Computed values

## InN (P63mc), wurtzite structure, in shear on (0001) along [2-1-10], other stresses relaxed
r²SCAN results
shortest In-N distance (among the unstrained crystal's neighbours, at the highest stress): 2.15 Å
longest In-N distance (among the unstrained crystal's neighbours, at the highest stress): 2.21 Å